Calculations on NaSrNb₂O₆F (I-4m2) with DFT (r2SCAN) yield a mean atomic volume of 15 A^3/atom.
Calculations on Sc₂RhAl₃ (R-3m) with DFT (r2SCAN) yield a bare Drude plasma energy of 4.29 eV, a lowest-energy plasmon of 16.05 eV, a negative of the ratio of the real to the imaginary part of the permittivity at 633 nm of 0.43, a solar absorptance of an opaque sample of 39 %, a visible light transmission (VLT) through a 10 nm film of 34 % and a spectral extent of optical hyperbolicity of 0.00 eV.
With DFT (r2SCAN), we obtain for Sc₃Fe₂Ge₄ (P-1) a dNN(Fe–Ge) of 2.35 angstrom and a dNN(Sc–Ge) of 2.79 angstrom.
With r2SCAN+U, we obtain for LiMn2P3O10 (P21/m) a Néel temperature TN of 12 K, a molecular-field ordering temperature of 24 K and a Curie–Weiss θ of -19 K.
With DFT (r2SCAN), we obtain for Ti₄GaP (P4/mcc) an avg. Bader charge (Ti) of 0.79 e, an avg. Bader charge (Ga) of -1.45 e and an avg. Bader charge (P) of -1.70 e.
Calculations on Rb₂CuVBr₆ (P-3m1) with r2SCAN+U+rVV10 yield a calculated total gap width in the non-metallic spin channel of 1.64 eV.
Calculations on LaAg₂As₂ (I4/mmm) with DFT (r2SCAN) yield a dNN(Ag–As) of 2.73 angstrom and a dNN(La–As) of 3.24 angstrom.
With hybrid DFT (HSE06), we obtain for Ba₂AlRuO₆ (Fm-3m) a calculated direct band gap of 2.11 eV.
With r2SCAN+rVV10, we obtain for Ba₂SbAs (Cmcm) an electronic density of states N(EF) with SO coupling of 0.04 per eV per atom.
Calculations on Na3Mn2Te4 (C2/c) with r2SCAN+rVV10 yield a size of the spin moment per manganese atom with spin-orbit interaction included of 4.13 Bohr magnetons.
Calculations on Rb₂K₃TlBr₆ (C2/m) with hybrid DFT (HSE06) yield a calculated bandgap of 4.8 eV.
With hybrid DFT (HSE06), we obtain for K2LiCrBr6 (P-3m1) a highest Cr on-site moment magnitude within atom-centered spheres of 2.92 Bohr magnetons.
Calculations on LaNiRhSbP (P4/nmm) with DFT (r2SCAN) yield a P 3p PDOS at EF (states/eV/P atom) of 0.31.
Calculations on Ta₃SiN (Cmcm) with DFT (r2SCAN) yield an interband ε2 at 0.5 eV of 67, an interband ε2 at 0.75 eV of 59, an interband ε2 at 1 eV of 45, an interband ε2 at 1.25 eV of 38, an interband ε2 at 1.5 eV of 32 and an interband ε2 at 2 eV of 21.
With DFT (r2SCAN), we obtain for YTiIr2Ga (I-4m2) a mean atomic volume of 18 A^3/atom.
Calculations on CuMnCrS₄ (Imma) with DFT (r2SCAN) yield a Vzz(Cu) of -0.41 ×10²¹ V/m², a Cu-site field-gradient asymmetry parameter of 0.21, an absolute value of the nuclear quadrupole coupling constant of copper of 2.16 MHz, a max. NQR freq. (Cu) of 1.09 MHz, a Vzz(Mn) of -0.87 ×10²¹ V/m² and a Mn-site field-gradient asymmetry parameter of 0.56.
Calculations on BaNdCo₂O₅ (P4/mmm) with r2SCAN+U yield an interband ε2 at 3 eV of 1.5 and an interband ε2 at 5 eV of 1.5.
Calculations on Ti₄Ta₄Mo₃ (C2/m) with DFT (r2SCAN) yield a R(450 nm) of 53 %, a R(550 nm) of 55 %, a R(633 nm) of 58 % and a R(650 nm) of 58 %.
Calculations on ZrMoN₂ (Pnma) with DFT (r2SCAN) yield a C44 of 177 GPa, a C55 of 138 GPa and a C66 of 173 GPa.
With hybrid DFT (HSE06), we obtain for FrSb2 (C2/m) a calculated direct band gap of 1.26 eV, a calculated band gap with SOC of 0.91 eV and a calculated lowest direct bandgap including spin-orbit interaction of 1.21 eV.
With r2SCAN+rVV10, we obtain for BaSrRhP (Amm2) a R(450 nm) of 42 %, a R(550 nm) of 46 %, a R(633 nm) of 51 % and a R(650 nm) of 50 %.
Calculations on Sr₂FeOsO₆ (Fm-3m) with r2SCAN+U shifted to the HSE06 gap yield a n(0) of 2.48, a high-frequency dielectric constant ε∞ of 6.14, a real part of the complex refractive index at 589 nm of 3.06, a photon energy hν at the 1 per micron onset of direct absorption of 2.19 eV, a calculated absorption edge offset above Eg of 0.40 eV and a photon energy hν at the 10 per micron onset of direct absorption of 2.31 eV.
Calculations on C₅H₁₀ClNO (P2₁2₁2₁) with DFT (r2SCAN) yield a r2SCAN Eg w/o SOC of 4.86 eV.
Calculations on CuFe2(PO4)3 (C2/c) with r2SCAN+U yield an E_form of -2.0 eV per atom.
With DFT (r2SCAN), we obtain for Ti₃Nb₃Bi₂ (R32) a calculated band gap with SOC of 0.00 eV.
Calculations on C₁₂H₁₇NO₃ (P-1) with r2SCAN+rVV10 yield a dNN(H–N) of 1.01 angstrom, a dNN(C–H) of 1.09 angstrom, a dNN(C–O) of 1.21 angstrom and a nearest-neighbour C–C distance of 1.50 angstrom.
Calculations on Sc3Ru3GeP2 (P-62m) with DFT (r2SCAN) yield an interband ε2 at 3 eV of 20 and an interband ε2 at 5 eV of 8.5.
With DFT (r2SCAN), we obtain for Cu₂PtGa (P2₁/m) a spectral extent of optical hyperbolicity of 0.00 eV and a mean interband ε″ (800–2500 nm) of 41.
With r2SCAN+rVV10, we obtain for antimony-121 Mössbauer spectra of KCd₂SbBr₈ (P2/m) a δ(Sb) relative to InSb of -9.45 mm/s, a Sb quadrupole coupling constant of -2.71 mm/s, a Vzz(Sb) of 6.19 ×10²¹ V/m² and a Sb-site field-gradient asymmetry parameter of 0.05.
With r2SCAN+rVV10, we obtain for Ba5PI5 (C2/m) a K0 of 22 GPa.
Calculations on Ba5Bi4 (Cmce) with r2SCAN shifted to the HSE06 gap with spin–orbit coupling yield a calculated absorption edge offset above Eg of 0.29 eV, a photon energy hν at the 10 per micron onset of direct absorption of 1.26 eV, a direct optical absorption coefficient α at λ = 589 nm of 31 per μm and a maximum theoretical PV efficiency for a 0.5-micrometer-thick absorber (direct absorption only) of 4.0 %.
With r2SCAN+U, we obtain for Bi₄CoFe₃O₈(AsO₄)₄ (P-1) a size of the spin moment per cobalt atom with spin-orbit interaction included of 2.03 Bohr magnetons and a size of the spin moment per iron atom with spin-orbit interaction included of 3.94 Bohr magnetons.